Calculated properties

According to PBEsol+U, a two-dimensional (2D) nanosheet of MgSn<sub>3</sub>O<sub>4</sub> (remark: doubtful) has an electron affinity of 2.77 eV.

At the PBEsol level, a two-dimensional (2D) nanosheet of LaLuGeI<sub>2</sub> (remark: doubtful) shows an electron affinity of 4.33 eV.

At the PBEsol level, a sheet of W2MoS6 (-0.5% biaxial strain in its plane) shows an electron affinity of 3.89 eV.

According to PBE, a two-dimensional (2D) nanosheet of Cr<sub>2</sub>IBr<sub>5</sub> (-1% biaxial strain in its plane) (remark: doubtful) has an electron affinity of 4.42 eV.

According to r2SCAN, a two-dimensional (2D) nanosheet of BiTeI (+1.5% biaxial strain in its plane) (remark: doubtful) has an electron affinity of 4.23 eV.

At the PBE+SOC level, a two-dimensional (2D) nanosheet of BiSbSTe<sub>2</sub> (+1% biaxial strain in its plane) shows an electron affinity of 4.86 eV.

At the PW91 level, a two-dimensional (2D) nanosheet of GeBiSbS<sub>4</sub> (remark: doubtful) shows an electron affinity of 5.74 eV.

According to PBEsol, a two-dimensional (2D) nanosheet of VOBrI (on the lattice of NbOBrI) has an electron affinity of 4.68 eV.